First-principles data

LaCu2Ag3H2 (Cmmm); r²SCAN; enthalpy of formation: -0.1 eV atom⁻¹
RbAu2Br6Cl (P-1); r²SCAN+rVV10; net magnetization: 0.0 μB per atom
SiCCl3F3 (C2/m); r²SCAN+rVV10; magnitude of the lattice energy: 51.4 kJ mol⁻¹
CsBi2CdO6 (P2, no. 3), spin-unpolarized; r²SCAN+rVV10; mean atomic volume: 21 Å3/atom
GaCrV2O6 (P1); r²SCAN+U; ρ: 5.32 g/cm³
Tl2Cd3Te4 (C2/c, no. 15); r²SCAN+rVV10; mean atomic volume: 34 Å3/atom
ellisite (Tl3AsS3); HSE06; calculated smallest direct gap: 1.67 eV
scheelite-type barium molybdate(VI); TASK; calculated smallest vertical gap minus fundamental gap at the TASK level: 0.00 eV
RbBeVS4 (I-4, no. 82); r²SCAN+rVV10; calculated energy gap: 1.5 eV
wurtzite-derived Mg2SbN3; HSE06; calculated smallest direct gap: 2.70 eV
A-site-ordered perovskite calcium copper ruthenate; r²SCAN; ρ: 6.75 g/cm³; energy above the convex hull of competing phases: 1 meV per atom; E_coh: 4.93 eV atom⁻¹; density of states at the Fermi energy: 0.31 per eV per atom
GeBrCl (P4mm); rev-vdW-DF2; mean atomic volume: 30 Å3/atom